Simulation summary

compound	space group	method	formation energy per atom [eV per atom]
Nb2Ti3V4	P-3m1	HSE	0.05